Calculated properties

According to rev-vdW-DF2//r²SCAN+rVV10, the reaction [CHO2]* + Ru(EtCp)2 → EtCp* + [CHO2]Ru(EtCp) (Ru(EtCp)2 = bis(ethylcyclopentadienyl)ruthenium) at a full inhibitor layer of HCOOH (bound by HCOOH + OH* → CHO2* + H2O; 1.4 per nm²) on methylated a-SiO2 (SiOCH model) with 2.8 Si-CH3 and 1.4 OH per nm² (1.45 nm² cell) (remark: not checked against measurements; from a constrained structure, not a true saddle; one patch of a glass that a learned potential made; the slab may have a lower form) has a transition-state energy (relative to the separated reactants) of 2.70 eV and an activation barrier (from the adsorbed state) of 3.31 eV.